When the gas-phase dissociative electron attachment e⁻ + Ge(OH)(iPr-amd) → Ge(OH) + iPr-amd⁻ (iPr-amd: N,N'-diisopropylacetamidinato) is calculated with B2GP-PLYP-D3(BJ)//ωB97X-D3(BJ) (remark: not checked against measurements), the minimum energy thermochemically required for the reaction at 0 K is 1.94 eV. When the gas-phase dissociative electron attachment e⁻ + MgH(NEt2) → Mg(NEt2)⁻ + H is calculated with PBE0-D3(BJ)//ωB97X-D3(BJ) (remark: not checked against measurements), the minimum energy thermochemically required for the reaction at 0 K is 1.83 eV. When the gas-phase ion-pair formation e⁻ + LaH(iPr)2 → LaH(iPr)⁺ + iPr⁻ + e⁻ is calculated with B2GP-PLYP-D3(BJ)//ωB97X-D3(BJ) (remark: not checked against measurements), the minimum energy thermochemically required for the reaction at 0 K is 7.82 eV. We ran ωB97M-V//ωB97X-D3(BJ) on the gas-phase dissociative electron attachment e⁻ + TeH(NHtBu) → TeH⁻ + NHtBu (remark: not checked against measurements) and found that its minimum energy thermochemically required for the reaction at 0 K is -0.06 eV. We ran r2SCAN-D4//ωB97X-D3(BJ) on the gas-phase dissociative electron attachment e⁻ + AsH2(NiPr2) → AsH(NiPr2)⁻ + H (remark: not checked against measurements) and found that its minimum energy thermochemically required for the reaction at 0 K is 1.85 eV. We ran PBE0-D3(BJ)//ωB97X-D3(BJ) on the gas-phase dissociative ionization e⁻ + Y(NMe2)2(OH) → Y(NMe2)(OH) + NMe2⁺ (rearranged) + 2 e⁻ (remark: not checked against measurements) and found that its minimum energy thermochemically required for the reaction at 0 K is 9.23 eV. We ran B2GP-PLYP-D3(BJ)//ωB97X-D3(BJ) on the gas-phase dissociative electron attachment e⁻ + Ni(dmae)2 → Ni(dmae)⁻ + dmae (dmae: 2-dimethylaminoethoxo) (remark: not checked against measurements; a ground state's spin is unsure; an electronic state is unsure) and found that its minimum energy thermochemically required for the reaction at 0 K is 4.81 eV. We ran PBE0-D3(BJ)//ωB97X-D3(BJ) on the gas-phase ion-pair formation e⁻ + CrCpF → CrCp⁺ + F⁻ + e⁻ (remark: not checked against measurements) and found that its minimum energy thermochemically required for the reaction at 0 K is 8.60 eV. When the gas-phase dissociative electron attachment e⁻ + SeCl(OtBu) → Se(OtBu) + Cl⁻ is calculated with ωB97M-V//ωB97X-D3(BJ) (remark: not checked against measurements), the minimum energy thermochemically required for the reaction at 0 K is -0.96 eV. We ran B2GP-PLYP-D3(BJ)//ωB97X-D3(BJ) on the gas-phase dissociative electron attachment e⁻ + Cu(OH)(iPr-amd) → Cu(OH)⁻ + iPr-amd (iPr-amd: N,N'-diisopropylacetamidinato) (remark: not checked against measurements) and found that its minimum energy thermochemically required for the reaction at 0 K is 1.42 eV. We ran B2GP-PLYP-D3(BJ)//ωB97X-D3(BJ) on the gas-phase dissociative electron attachment e⁻ + Te(OH)(OtBu) → Te(OtBu) + OH⁻ (remark: not checked against measurements) and found that its minimum energy thermochemically required for the reaction at 0 K is 1.08 eV. When the gas-phase dissociative ionization e⁻ + Hf(OMe)4(OMe2) → Hf(OMe)4⁺ + Me2O + 2 e⁻ is calculated with ωB97M-V//ωB97X-D3(BJ) (remark: not checked against measurements), the minimum energy thermochemically required for the reaction at 0 K is 9.63 eV. When the gas-phase dissociative electron attachment e⁻ + SbMe2(tBu) → SbMe(tBu)⁻ + CH3 is calculated with B2GP-PLYP-D3(BJ)//ωB97X-D3(BJ) (remark: not checked against measurements), the minimum energy thermochemically required for the reaction at 0 K is 1.50 eV. When the gas-phase dissociative electron attachment e⁻ + P(NEtMe)2(OH) → P(NEtMe)(OH) + NEtMe⁻ is calculated with B2GP-PLYP-D3(BJ)//ωB97X-D3(BJ) (remark: not checked against measurements), the minimum energy thermochemically required for the reaction at 0 K is 2.44 eV. We ran ωB97M-V//ωB97X-D3(BJ) on the gas-phase dissociative electron attachment e⁻ + NbCl5(SMe2) → NbCl4(SMe2)⁻ + Cl (remark: not checked against measurements; far from the other functionals) and found that its minimum energy thermochemically required for the reaction at 0 K is 0.22 eV. We ran r2SCAN-D4//ωB97X-D3(BJ) on the gas-phase dissociative ionization e⁻ + Si(OMe)3(Me-amd) → Si(OMe)2(Me-amd)⁺ + OCH3 + 2 e⁻ (Me-amd: N,N'-dimethylacetamidinato) (remark: not checked against measurements) and found that its minimum energy thermochemically required for the reaction at 0 K is 8.81 eV. When the gas-phase dissociative electron attachment e⁻ + Zr(OMe)4(SMe2) → Zr(OMe)4⁻ + Me2S is calculated with r2SCAN-D4//ωB97X-D3(BJ) (remark: not checked against measurements), the minimum energy thermochemically required for the reaction at 0 K is 0.76 eV. When the gas-phase dissociative electron attachment e⁻ + SiCl3(OtBu) → SiCl2(OtBu) + Cl⁻ is calculated with CCSD(T)//ωB97X-D3(BJ) (remark: not checked against measurements), the minimum energy thermochemically required for the reaction at 0 K is 1.29 eV. We ran PBE0-D3(BJ)//ωB97X-D3(BJ) on the gas-phase dissociative ionization e⁻ + TeCl(NHtBu) → Te(NHtBu)⁺ + Cl + 2 e⁻ (remark: not checked against measurements; a ground state's spin is unsure) and found that its minimum energy thermochemically required for the reaction at 0 K is 10.24 eV. When the gas-phase ion-pair formation e⁻ + LaCl2(NEt2) → LaCl2⁻ + NEt2⁺ (rearranged) + e⁻ is calculated with PBE0-D3(BJ)//ωB97X-D3(BJ) (remark: not checked against measurements), the minimum energy thermochemically required for the reaction at 0 K is 7.65 eV. When the gas-phase dissociative electron attachment e⁻ + HfH(NMe2)2 → HfH(NMe2) + NMe2⁻ is calculated with CCSD(T)//ωB97X-D3(BJ) (remark: not checked against measurements; the spin-orbit correction may lower a closed shell slightly too much), the minimum energy thermochemically required for the reaction at 0 K is 3.42 eV. We ran B2GP-PLYP-D3(BJ)//ωB97X-D3(BJ) on the gas-phase dissociative ionization e⁻ + MoO(NMe2)2 → MoO(NMe2) + NMe2⁺ (rearranged) + 2 e⁻ (remark: not checked against measurements) and found that its minimum energy thermochemically required for the reaction at 0 K is 9.23 eV. When the gas-phase ion-pair formation e⁻ + Ti(NMe2)3(O2CH) → Ti(NMe2)2(O2CH)⁻ + NMe2⁺ (rearranged) + e⁻ is calculated with B2GP-PLYP-D3(BJ)//ωB97X-D3(BJ) (remark: not checked against measurements; a ground state's spin is unsure), the minimum energy thermochemically required for the reaction at 0 K is 8.91 eV. When the gas-phase dissociative electron attachment e⁻ + SnMe3(OSiH3) → SnMe3⁻ + SiH3O is calculated with CCSD(T)//ωB97X-D3(BJ) (remark: not checked against measurements), the minimum energy thermochemically required for the reaction at 0 K is 2.89 eV.